Computed values

diamond cubic Si (space group Fd-3m), Pt on Si's site next to Se on Si's site, charge 0, spin 1, about C3v symmetry
functional: PBEsol on HSE06 geometries
remark: the ground state is unsure; a mean over unlike nuclei or directions; not a gapped ground state in this method; sensitive to the k-mesh
net spin magnetization summed over all Pt sites: 0.20 electrons
net spin magnetization summed over all Se sites: 0.05 electrons
net spin magnetization summed over all Si sites: 1.75 electrons